{"compound": "freestanding (100)-oriented tetragonal Hf0.5Zr0.5O2 (P42/nmc) thin film with a thickness of 12 cation layers", "system": "clean slab, Hf and Zr on alternating planes, indexed to a 3.6 × 3.6 × 5.2 Å bulk cell", "method": "r²SCAN+rVV10", "remark": "not checked against measurements; it may have no barrier to the lower form; only metastable", "cation layer 7 effective coordination number (layers numbered from the higher-vacuum-level side)": 6.7, "cation layer 8 effective coordination number (layers numbered from the higher-vacuum-level side)": 6.3, "cation layer 9 effective coordination number (layers numbered from the higher-vacuum-level side)": 6.6, "cation layer 10 effective coordination number (layers numbered from the higher-vacuum-level side)": 6.1, "cation layer 11 effective coordination number (layers numbered from the higher-vacuum-level side)": 6.6, "cation layer 12 effective coordination number (layers numbered from the higher-vacuum-level side)": 5.6}